Simulation summary

Formula & Symmetry & System & Theory & Remark & Result \\
\hline
GaAs & - & sodium dopant on a gallium site (Na_Ga), N↑ − N↓ equivalent to 1 μB at q = -1 and 0 μB at q = -2 & HISS & from an extrapolated curve; such values missed their lab check & relaxation energy (charge -1, from the geometry of charge -2) 0.29 eV; Huang Rhys factor (charge -1, from the geometry of charge -2) 24 \\
reaction TiI4* → TiI3* + I* on Al-terminated γ-TiAl(110) precovered with 17.5 Al per nm² & - & in-plane cell area 1.37 nm² & harmonic transition-state theory on optB88-vdW//rev-vdW-DF2 & the same calculation in rev-vdW-DF2 missed its lab check on clean surfaces' barriers; may be too fast, as any rise to the separated fragments isn't counted; DFT didn't follow the whole path & log10 of the reaction probability per collision from the gas (300 °C) 0.0 \\
Ge & Fd-3m & Te on Ge's site at the 30° Shockley partial, Burgers vector 1/6⟨112⟩, line along ⟨110⟩, glide plane (111), core structure: glide set, with its core atoms paired along the line, one defect per 16.1 Å of line & r2SCAN & - & distance from Te to its nearest atom (in the bulk, charge +2) 2.72 Å; Löwdin charge of Te (in the bulk, charge +2) 0.38 e \\
amorphous mixed oxide of indium, gallium and zinc in the atomic proportions 2:1:3 & - & O atom (bonded to 2 In and 2 Zn; 2.93 Å from the defect) at two interstitial H from a split H2 (charge 0; as one H on metal and a hydroxyl; the metals nearest to either H are Zn at 1.7 Å, Zn at 1.8 Å, Zn at 2.2 Å, In at 2.6 Å and In at 2.8 Å) & r2SCAN & not checked against measurements; a learned potential made the glass; with the core hole its sign may differ & initial-state O 1s binding-energy shift (relative to its element's mean in the defect-free film) -0.40 eV; initial-state O 1s binding-energy shift (relative to the same atom without the defect) -0.10 eV \\
TiSi2 & Cmcm & Ga migration by the vacancy mechanism, on Si's site, paired with a vacancy of Si, axes a < c < b & r2SCAN & not checked against measurements & solute-vacancy binding energy (positive if they attract) -0.07 eV \\
Si(100)-(2×1), with one H on each dimer atom & - & those unreacted Si-H bonds that were held in place (7 per cell) around the step Si-H* + Hf(NEtMe)4 → Si-NEtMe* + HfH(NEtMe)3, 1.2 nm² cell & finite-field PBEsol & not checked against measurements; each bond is taken as a local mode & summed infrared intensity of their stretches (before the step, field normal to the surface) 95 km/mol \\
gaseous SiHFBr2 & - & name: dibromofluorosilane & binary-encounter-Bethe (BEB) theory on G0W0 levels//ωB97X-D3(BJ) & not checked against measurements & electron-impact ionization rate coefficient (Maxwellian electrons, kT = 2 eV) 2.4e-16 m³/s; electron-impact ionization rate coefficient (Maxwellian electrons, kT = 3 eV) 2.3e-15 m³/s; electron-impact ionization rate coefficient (Maxwellian electrons, kT = 5 eV) 1.6e-14 m³/s; electron-impact ionization rate coefficient (Maxwellian electrons, kT = 10 eV) 8.5e-14 m³/s \\
hydroxylated monoclinic HfO2(-111), with 2.3 terminal OH and 2.3 bridging OH per nm² & - & Cl atom (bonded to S, and to Hf of the surface) of intact adsorbed SOCl2, coverage 0.76 per nm² & r2SCAN ΔSCF on r2SCAN+rVV10 geometries & its lab check passed, but had no case like this; partly dissociated, with a bond stretched by over 18%; at best metastable, as a reacted form is lower & core-level Cl 2p3/2 binding energy (from the vacuum level of the adsorbate-free surface, calibrated to one measured line) 203.38 eV \\
amorphous mixed oxide of indium, gallium and zinc in the atomic proportions 5:1:3 & - & O atom (bonded to 1 In, 1 Ga and 1 Zn at 1.79 to 2.20 Å), defect-free quenched configuration #5 & r2SCAN & such values missed their lab check; a learned potential made the glass & quadrupole coupling C_Q of ¹⁷O -4.99 MHz; field-gradient asymmetry η 0.85 \\
amorphous In-Ga-Zn oxide (In:Ga:Zn = 3:1:1) & - & O atom (bonded to 2 In and 2 Zn; to 2 In and 1 Zn without the defect; 3.25 Å from the defect) at an O vacancy with one H 3.6 Å away (charge -1; as H on metal; the missing O was bonded to 2 In and 1 Zn; the metals nearest to the vacant site are In at 1.6 Å, In at 2.1 Å, In at 2.2 Å, Zn at 2.6 Å and Zn at 3.1 Å) & HSE06 on r2SCAN geometries & such values missed their lab check; a learned potential made the glass; it may ionize in a larger cell; metals trap two of the electrons, and in HSE06 such forms are almost never as stable as charge +1 & quadrupole coupling C_Q of ¹⁷O 2.23 MHz \\
AlSb & F-43m & decohesion between adjacent (111) planes, interlayer spacing 2.67 Å at the cut, Al termination on one face and Sb on the other & HSE06 on r2SCAN geometries & not checked against measurements; the clean faces are a reconstruction, which may need heat to form; may depend on the slab's thickness; may be of another magnetic state & relaxed work of separation (both faces together, in the 1×1 cell) 2.08 J/m² \\
layered hexagonal AlN alloyed with B and La (8.33% and 8.33% of the cation sublattice, respectively), flat layers imposed & - & stress-free, Al40B4La4N48 SQS supercell, one configuration & r2SCAN+rVV10 & - & volume per cation site 21.06 Å³; c/a ratio 1.284 \\